Compound	Symmetry	Theory	Net magnetic moment [μB/atom]
MgSb2Te2Se2	R-3m	r²SCAN+rVV10	0.00
PoSe2	P-3m1	optB86b-vdW	0.00
Zn7CoTe8 (zinc cobalt telluride)	Pmm2	r²SCAN+rVV10	0.00
Ni2FeO4 (nickel iron oxide)	Cmmm	r2SCAN	0.00
lead bromide fluoride (PbBrF)	Pnma	r2SCAN	0.00
ZrW2N4 (zirconium tungsten nitride)	P-31m	r2SCAN	0.00
Y2AlTe2I5	C2/m	r²SCAN0	0.00
AgHCl2	R3m	r²SCAN+rVV10	0.00